At the a fit to the RPA's screening (on r²SCAN's bands) level, Li2CaO2 [P-3m1] shows a range-separation parameter μ of 1.39 Å⁻¹.